Simulation summary

Within HSE06, a Ga atom (bonded to 4 N at 1.84 to 1.98 Å; 3.1 Å from the defect's centre; 4.2 Å into the GaN from the interface at the N face (000-1) of GaN) at a Ga vacancy (charge -3; 4.2 Å into the GaN from the interface at the N face (000-1) of GaN) in a stack of GaN(0001)–Al$_2$O$_3$ interface structure (remark: one small model of the interface; the glass has partly ordered) is found to have an IAO-derived net atomic charge q(Ga) in the ground state of 0.86 e.
The reaction Fe(CO)5 → Fe(CO)4* + CO (neutral ligand's displacement) on hydroxylated monoclinic HfO$_2$($\bar{1}$11) with 2.3×10¹⁴ cm⁻² terminal and 2.3×10¹⁴ cm⁻² bridging OH groups (1.31 nm² cell) was studied in transition-state theory on r²SCAN+rVV10 (remark: not checked against measurements), where its lg(r/s⁻¹) per free surface site, gas → TS, 1 Torr, 100 °C equals -6.2, its lg(r/s⁻¹) per free surface site, gas → TS, 1 Torr, 200 °C equals -4.8, its lg(r/s⁻¹) per free surface site, gas → TS, 1 Torr, 300 °C equals -3.9, its lg(r/s⁻¹) per free surface site, gas → TS, 1 Torr, 400 °C equals -3.2, its common logarithm of the rate constant in s⁻¹ for the adsorbed reactant to cross the barrier at 100 °C equals -5.0 and its common logarithm of the rate constant in s⁻¹ for the adsorbed reactant to cross the barrier at 200 °C equals -1.1.
An ordered monolayer of C6H6O (R-OH → RO* + H*, R = phenyl, H* on a surface anion) on bare β-Ga2O3(010) (1.46 molecules per nm², 1 per cell) was studied in rev-vdW-DF2 (remark: this kind of calculation missed its lab check; such tilts were far too large; includes a rearrangement of the surface), where its angle between the chain axis and the surface normal equals 43 °.
Al$_3$Ta (space group #139) (D022 structure, under a constant hydrostatic tension of 2 GPa, in tension along [100], other stresses relaxed, stress and strain counted from the hydrostatic state) was studied in RPBE, where its tensile stress (true) at 1% extension equals 1.92 GPa, its tensile stress (true) at 2.5% extension equals 4.73 GPa, its tensile stress (true) at 5% extension equals 9.11 GPa, its tensile stress (true) at 7.5% extension equals 12.9 GPa, its tensile stress (true) at 10% extension equals 16.0 GPa and its tensile stress (true) at 12.5% extension equals 18.1 GPa.
Within DD-r²SCAN, S-site N in tungstenite (WS$_2$) (space group #194) (net spin 1 μB at charge 0 and 0 μB at charge -1) (remark: depends on the cell's size) is found to have a ΔQ in the one-dimensional configuration coordinate diagram (0/-1) of 0.52 amu^½ Å and a largest atomic displacement between the 0 and -1 charge states of 0.03 Å.
Within HSE06 on r²SCAN+rVV10 geometries, perovskite CaTiO$_3$ with 1 Sc substituting for Ti and 1 H interstitial per 8 formula units (lowest arrangement found, stress-free, space group P1) (remark: not checked against measurements) is found to have a calculated energy band gap of 3.94 eV.
Within rev-vdW-DF2, F at a subsurface interstitial site of the Si/Ti-terminated Ti$_5$Si$_3$(0001) surface (2.1 F atoms/nm², most stable site 2.15 to 4.3 Å deep) is found to have a ν$_{min}$(F) (lowest of 3 modes, fixed host) of 247 1/cm, a second lowest of the three F normal-mode frequencies in a rigid host of 249 1/cm and a largest of the three fluorine vibration frequencies in the rigid-lattice approximation of 256 1/cm.
Within PBEsol, a free-standing 0.48 nm diameter [100] nanowire of Ni (space group Fm-3m) (6 atoms per repeat, 300 K, current along the wire) (remark: not checked against measurements) is found to have a ballistic conductance at -0.2 eV relative to the Fermi level of 3.94 G₀, a ballistic conductance at -0.1 eV relative to the Fermi level of 3.15 G₀, a ballistic conductance at +0.1 eV relative to the Fermi level of 4.23 G₀ and a ballistic conductance at +0.2 eV relative to the Fermi level of 4.26 G₀.